sodium silver cadmium sulfide (NaAgCdS$_2$) in P3m1
functional: AM05
E$_{form}$: -0.64 eV atom⁻¹

cadmium magnesium selenide (Cd$_3$MgSe$_4$) in R3m
functional: DFT-HSE06
E$_{form}$: -0.92 eV atom⁻¹

uranium copper nickel phosphide (U$_2$CuNiP$_4$) in P2$_1$/m, superlattice, 2/2 stacking
functional: DFT-HSE06
remark: doubtful: it includes the strain energy of another functional's geometry
E$_{form}$: -1.01 eV atom⁻¹

AgFeCl3I in P1
functional: DFT-r2SCAN
E$_{form}$: -0.83 eV atom⁻¹

intermetallic TaMoRhCu$_5$ in Amm2, superlattice, 1/1 stacking
functional: r²SCAN+SOC
remark: doubtful: it includes the strain energy of another functional's geometry
E$_{form}$: 0.14 eV atom⁻¹

intermetallic Zr$_3$Ta$_3$AlIr in R32, superlattice, 2/2 stacking
functional: DFT-HSE06
remark: doubtful: it includes the strain energy of another functional's geometry
E$_{form}$: -0.32 eV atom⁻¹

Sc3TiNi2 in P4/mmm
functional: TM
remark: doubtful: it includes the strain energy of another functional's geometry
E$_{form}$: -0.22 eV atom⁻¹

strontium magnesium zinc nitride (Sr$_2$MgZnN) in P4/mmm
functional: DFT-HSE06
E$_{form}$: -0.27 eV atom⁻¹

intermetallic MnCoPt$_2$ in P4/mmm
functional: DFT-PBEsol
remark: not the ground state
E$_{form}$: -0.19 eV atom⁻¹

titanium germanide (Ti$_3$Ge) in Cmcm
functional: DFT-HSE06
remark: doubtful: it includes the strain energy of another functional's geometry
E$_{form}$: -0.45 eV atom⁻¹

MgGeP2 in R3m
functional: RPA@r²SCAN
E$_{form}$: -0.25 eV atom⁻¹

Sr$_3$CaCuAgSb$_2$ in Pm, superlattice, 2/2 stacking
functional: DFT-HSE06
E$_{form}$: -0.68 eV atom⁻¹

BaSrFe$_2$Co$_2$P$_4$ in C222, superlattice, 1/1 stacking
functional: DFT-PBEsol
E$_{form}$: -0.94 eV atom⁻¹

Ba3STeSe in P2/m, superlattice with a 1 + 1 repeat
functional: DFT-PBEsol
E$_{form}$: -1.95 eV atom⁻¹

intermetallic Nb$_2$Fe in I4/mcm
functional: DFT-r2SCAN
E$_{form}$: 0.10 eV atom⁻¹

Sc$_4$CoZnAlGa in R3m, superlattice, 1/1 stacking
functional: DFT-PBEsol
E$_{form}$: -0.46 eV atom⁻¹

intermetallic NbPt$_3$ in I4/mmm
functional: DFT-r2SCAN
E$_{form}$: -0.71 eV atom⁻¹

Al2Te3 in I41md
functional: SOGGA
E$_{form}$: -0.29 eV atom⁻¹
experiment: Al2Te3 (phase not stated): formation enthalpy -78 kcal/mol (298 K, combustion microbomb calorimetry)

mercury strontium bismuth arsenide (Hg$_4$SrBiAs) in R3m, superlattice, 1/1 stacking
functional: DFT (LDA)
remark: doubtful: it includes the strain energy of another functional's geometry
E$_{form}$: -0.21 eV atom⁻¹

intermetallic ZrNbVMn in P4/mmm, superlattice, 1/1 stacking
functional: MACE-MPA-0 (machine-learned potential)
E$_{form}$: 0.02 eV atom⁻¹

Hf$_2$TeSe in Pmc2$_1$
functional: DFT-r2SCAN
E$_{form}$: -0.94 eV atom⁻¹

intermetallic Sc$_4$Co$_3$Ga in P4/mmm
functional: MACE-MPA-0 (machine-learned potential)
E$_{form}$: -0.42 eV atom⁻¹

intermetallic WMoRu$_2$ in P4/mmm
functional: DFT-r2SCAN
E$_{form}$: 0.08 eV atom⁻¹

TaTiIr2Rh2Zn2 in P-4m2, 1 + 1 superlattice
functional: DFT-r2SCAN
E$_{form}$: -0.73 eV atom⁻¹